Calculated properties

Crystal	Case	Method	Remark	Minimum segregation energy over all sites, relative to a substitutional site in bulk Rh (negative if bound) [eV]
F in the symmetric tilt Σ3(112)/[11̄0] GB of fcc Rh	A = 0.71 nm² per solute	PBEsol	the same calculation in r2SCAN missed its lab check	-1.04